Q: What does Boltzmann equation in r2SCAN+U give for triclinic copper metavanadate (CuV2O6) (No. 2)?
A: The share of the lattice thermal conductivity that is tunnelling between modes at 300 K by the Boltzmann equation in r2SCAN+U is 8.00 % and the mean width of the phonons, as a share of their frequency, at 300 K by the Boltzmann equation in r2SCAN+U is 2.80 %.